Computed values

Within optB88-vdW, a neutral Si vacancy in Li2Ga2SiGe (space group P-4m2) (24-atom cell) is found to have a D(E) averaged from about 0.4 eV below to about 0.4 eV above E$_F$ of 0.143 states/eV per atom.

Within DFT (LDA), a CoGeNiSi(100) slab (space group P2$_1$, no. 4) (d$_{slab}$ = 13.7 Å) is found to have a D(E) averaged from about 0.2 eV below to about 0.2 eV above E$_F$ of 0.455 states/eV per atom.

A V$_{\mathrm{Al}}^{0}$ center (next to 1 As and 3 P) in ordered AlAs$_{0.5}$P$_{0.5}$ (space group P3m1, no. 156) (supercell size: 32 atoms) was studied in DFT (LDA), where its largest single-site spin moment (m$_{max}$) equals 0.115 μB.

As measured, CaF2 (phase not stated) has a surface energy of 0.45 J/m² (78 K). an orthorhombic calcium difluoride(010) slab (d$_{slab}$ = 5.3 Å) was studied in DFT (r2SCAN), where its γ$_{surf}$ equals 0.74 J m⁻².

Within DFT (LDA), a CaCoFeP$_2$(100) slab (space group I$\bar{4}$m2, no. 119) (d$_{slab}$ = 7.6 Å) (remark: doubtful) is found to have a vacuum work function of 4.33 eV.

an AlCo$_2$Pt(110) slab (space group Pmmm, no. 47) (d$_{slab}$ = 4.3 Å) was studied in DFT-PBE, where its magnetic moment equals 0.84 μB per atom.

Within DFT (r2SCAN), a neutral N vacancy (next to 3 Hf and 3 Ti) in HfZrTiN3 (space group P3m1) (24-atom cell) is found to have a D(E) averaged from about 0.4 eV below to about 0.4 eV above E$_F$ of 0.372 states/eV per atom.

Within DFT-PBEsol, a Si$_{\mathrm{As}}$ center (site 1 of 2) in ordered GaP$_{0.5}$As$_{0.5}$ (space group R3m, no. 160) (1 out of 8) is found to have a substitution energy of 1.27 eV.

a Si$_6$VW$_2$(010) slab (space group C2/m, no. 12) (d$_{slab}$ = 6.7 Å) was studied in DFT-PBE, where its vacuum work function equals 4.25 eV.

In experiments on HfO2 (phase not stated), the electron affinity is 2.5 eV. a tetragonal hafnium dioxide(100) slab (d$_{slab}$ = 3.6 Å) was studied in revPBE, where its E$_{vac}$ − E$_{CBM}$ equals 2.09 eV.

ordered InTe$_{0.5}$S$_{0.5}$ (space group Pmn2$_1$, no. 31) was studied in SevenNet-0 (machine-learned potential) (remark: without LO-TO splitting), where its highest phonon wavenumber at q = 0 (without LO–TO splitting) equals 256 cm⁻¹.

A W$_{\mathrm{Mo}}$ center in GeMoSi (space group Cmcm, no. 63) (12.5% W-doped) was studied in DFT-PBE, where its a-axis lattice constant equals 4.643 angstrom, its length of lattice vector b equals 8.073 angstrom, its length of lattice vector c equals 4.636 angstrom, its average distance from the impurity site to the 10 nearest atoms equals 2.681 angstrom and its relative variation of the volume per atom equals 0.091 %.

Within DFT (LDA), a V$_{\mathrm{Ge}}^{0}$ center (site 12 of 15) in ordered Si$_{0.0625}$Ge$_{0.9375}$ (space group P3m1, no. 156) (supercell size: 48 atoms) (remark: doubtful) is found to have a total spin magnetic moment of the cell of 0.474 μB and a largest single-site spin moment (m$_{max}$) of 0.110 μB.

a BiCuOTe(100) slab (space group P4/nmm, no. 129) (d$_{slab}$ = 4.0 Å) was studied in DFT-PBEsol, where its mean nearest-neighbor separation equals 2.263 angstrom, its vertical distance between the film's topmost and bottommost nuclei equals 2.445 angstrom and its shortest interatomic contact equals 2.107 angstrom.

Within SevenNet-l3i5 (machine-learned potential), a neutral B vacancy (next to 2 B, 3 Co, 2 Fe and 2 Ni) in FeCo2NiB4 (space group Amm2) (24-atom cell, from the pure elements) is found to have a formation energy of 1.02 eV.

Within DFT-PBE, a Bi$_{\mathrm{Ge}}$ center (site 1 of 6) in Ge$_6$Si (space group P$\bar{1}$, no. 2) (1 out of 24) is found to have an a-axis lattice constant of 4.100 angstrom, a length of lattice vector b of 9.123 angstrom, a length of lattice vector c of 10.01 angstrom, an average distance from the impurity site to the 4 nearest atoms of 2.737 angstrom and a relative variation of the volume per atom of 3.888 %.